According to r²SCAN, ordered Rb<sub>0.25</sub>Li<sub>0.75</sub>GaH [Pm] has a formation energy from the elements of -0.24 eV per atom.

According to AM05, Ca1 Co1 F5 [C2/m] has a magnetic moment per atom of 0.00 μB per atom.

At the GGA-PBEsol level, Nb1 Pt2 W1 [Cmmm] (cell parameters taken from WMoPt<sub>2</sub>) shows a density of states within about 0.2 eV of the Fermi energy of 0.720 states/eV per atom, an average v<sub>F</sub> of 4.553 10⁵ m/s, a G<sub>Hill</sub> of 159.3 GPa, a polycrystalline Young's modulus (Hill) of 412.1 GPa, a ν<sub>H</sub> of 0.293 and a longitudinal acoustic velocity (polycrystalline average) of 5.432 km/s.

At the DD-r2SCANH+SOC level, C<sub>8</sub>H<sub>4</sub>Cl<sub>2</sub>O<sub>2</sub> [C2/c] shows a calculated band-gap energy of 6.13 eV.

At the vdW-DF-cx level, As1 Au1 C2 Hf4 [P-6m2] shows a density of states within about 0.2 eV of the Fermi energy of 0.444 states/eV per atom.

At the GGA-PBEsol level, Co4 Mo3 Ni5 [P4/mmm] (cell parameters taken from Fe<sub>3</sub>Co<sub>4</sub>Ni<sub>5</sub>) shows an avg. NN distance r<sub>NN</sub> of 2.455 angstrom and a mean Mo-site bond distance (CN = 12) of 2.471 angstrom.

According to r2SCAN+SOC, Ag2 Fe1 La4 [C2/m] (external pressure of 6 GPa) has an atomic volume of 24.1 Å^3/atom.

At the vdW-DF2 level, Cr1 O1 P1 Si1 [Pmc2<sub>1</sub>] (remark: not the ground state) shows a magnetic moment per atom of 1.01 μB per atom.